DFT results

Formula	Space group	Case	Functional	Remark	Calculated Eg [eV]
CsCdSb	P63/mmc, no. 194	-	LC-ωPBE	-	4.86
LiTl4Br3I2	C2/m, no. 12	-	DD-RSH-CAM+SOC	-	3.41
MgGa2O4 (magnesium gallate)	Cmcm, no. 63	-	HSE06 hybrid DFT	-	4.68
WTiRu6	P-6m2, no. 187	-	HSEsol	-	0.00
InAl3AsSb3	P3m1	on the lattice of InGa3AsSb3	r2SCAN meta-GGA	doubtful: the gap is so narrow that the bands may be crossed or inverted	0.09
BaCa2SeO6	R-3, no. 148	+1% biaxial strain in the (0001) plane	r2SCAN+D4	-	3.14
Fr2AgScBr2Cl4	I4/mmm, no. 139	-	HSE06 hybrid DFT	-	4.41
CsRbSrS2O8	R3m, no. 160	-	HISS	-	8.59
La2VNiO6	R-3, no. 148	-	DFT (PBEsol)	not the ground state	0.00
Sr2TiNbO6	I4/m, no. 87	+1% uniaxial strain along [110]	vdW-DF2	-	0.00
Ca4LaB3O10	Cm	-	TM	-	4.19
Mg3Cd3Se2Te4	P3m1	+1% biaxial strain in the (0001) plane	HSE06 hybrid DFT	-	1.78
Ca2NI	P63/mmc, no. 194	+3% biaxial strain in the (10-10) plane	HSE06 hybrid DFT	-	3.16
Y2SiMoO8	I-4, no. 82	-1.2% biaxial strain in the (001) plane	HSE06 hybrid DFT	-	3.75
Ge7C	Amm2, no. 38	+0.8% biaxial strain in the (001) plane	HSE06 hybrid DFT	-	0.00
hexagonal perovskite barium nickelate	-	-2% uniaxial strain along [0001]	r2SCAN meta-GGA	-	1.71
hydrogen bromide phase III	-	at 0.5 GPa	vdW-DF-cx	-	4.50
CsKLi2ZrSe4	P2, no. 3	-	HSE06 hybrid DFT	-	3.39
Nb2VMn	Fm-3m, no. 225	-	r2SCAN meta-GGA	-	0.00
TaZr2S6	P-3m1, no. 164	on the lattice of TaZr2Se6	HSE06+D3(BJ)	-	0.00
TiNbCo4Al2	Pmm2, no. 25	-	GAM	-	0.00
In3AlP3As	R3m, no. 160	-	optB86b-vdW	-	0.50
LuMo5	P4/mmm	+1% uniaxial strain along [100]	DFT (PBEsol)	-	0.00
Tl2LiAgThO4	Cm	-	HSE06 hybrid DFT	-	2.98
LaIrGaN	P4/nmm, no. 129	on the lattice of LaPtGaN	HSE06 hybrid DFT	-	0.00
Mg7ZnO8	Pmmm, no. 47	-	DFT (PBEsol)	-	3.76
YLaAl2O6	R-3, no. 148	-	DD-RSH-CAM	-	7.28
HfSSe	P3m1, no. 156	at 4 GPa	evGW0@r2SCAN	-	1.00
KNaTl2Si2	P4mm	-	HSE06 hybrid DFT	-	0.00
L11 PdPt	-	-	r2SCAN meta-GGA	-	0.00
Cd2STe	Pmn21, no. 31	at 1 GPa	DFT (PBEsol)	-	0.36
Cs2TeO4	I4/mmm	on the lattice of Rb2TeO4	HSE06 hybrid DFT	doubtful: two programs disagree under PBEsol	2.97